Ca$_{2}$RuO$_{4}$ (dicalcium ruthenate) (#61) by r²SCAN → m$_{h}$* (∥ b) 1.7 m₀, hole effective mass along a 2.3 m₀